Computed values

With DFT (r2SCAN), we obtain for tetragonal intermetallic PtIn₅ [I4/mcm, #140] a minimum Pt–In interatomic distance of 2.76 Å.
Calculations on tetragonal Rh₂HfGe (rhodium hafnium germanide) [I4/mmm, #139] with DFT (r2SCAN) yield a minimum Rh–Ge interatomic distance of 2.75 Å and a minimum Rh–Hf interatomic distance of 2.75 Å.